Simulation summary

DFT-r2SCAN gives Mg1 Se4 Te1 Zn4 in Imm2, No. 44 a static dielectric constant κ of 9.

DFT-r2SCAN predicts that Lu4S3O4 in Amm2 has a static dielectric constant κ of 18.